| Compound | Case | Theory | d_min(Zn-Si) at the Zn solute [angstrom] | d_min(Zn-Ni) at the Zn solute [angstrom] | Bader charge of the Zn solute [e] | Atomic volume of the Zn solute (Voronoi) [Å3] |
|---|---|---|---|---|---|---|
| MnP-type NiSi with Zn substituted on Ni sites at the (110) twin boundary | optimal segregation site, A = 0.68 nm² per solute atom | r2SCAN meta-GGA | 2.41 | 2.57 | 0.21 | 12.9 |